Simulation summary

Within r²SCAN, Ra$_2$YSbO$_6$ in Fm$\bar{3}$m is found to have a high-frequency dielectric constant of 4.03, a lowest Γ-point optical vibrational wavenumber of 91 1/cm and a max. Gamma-point phonon frequency (incl. LO/TO splitting) of 722 1/cm.
PdZrCl$_6$ in C2/m was studied in the Bethe-Salpeter equation (on r²SCAN's bands), where its BSE binding energy of the lowest singlet exciton equals 1.793 eV and its exciton singlet–triplet splitting equals 682.4 meV.
Within r²SCAN, Rb$_2$SrBeI$_6$ in C2/c is found to have a theoretical density of 3.43 g/cc, a ΔE vs. competing phases of 40 meV per atom and an E$_{coh}$ of 2.92 eV atom⁻¹.
GaAl$_7$ in P4/mmm was studied in r²SCAN, where its net spin moment equals 0.00 μB/atom.